Calculations on rhombohedral NbSi2P4 [R3m, no. 160] with r²SCAN+D4 (remark: the magnetic order is undecided) yield a magnetic moment of 0.1 μ_B/atom.
Calculations on orthorhombic Cu2GaBS4 [Pna2_1, no. 33] with r2SCAN yield a magnetic moment of 0.0 μ_B/atom.
With r2SCAN, we obtain for orthorhombic OsIr2ZnGa2Ge2 [Pnn2, no. 34] a magnetic moment of 0.0 μ_B/atom.
With r2SCAN, we obtain for CaSc4O6 [Cmcm] a magnetic moment of 0.0 μ_B/atom.
Calculations on VWMo [P3m1] with revTPSS yield a magnetic moment of 0.0 μ_B/atom.
Calculations on tetragonal BaGe2As2 [P4_2mc, no. 105] with r2SCAN yield a magnetic moment of 0.0 μ_B/atom.
With r²SCAN+rVV10, we obtain for rhombohedral GeSiAsP [R3m, no. 160] a magnetic moment of 0.0 μ_B/atom.
With r2SCAN, we obtain for HfNb2Sn [P42/mmc] a magnetic moment of 0.0 μ_B/atom.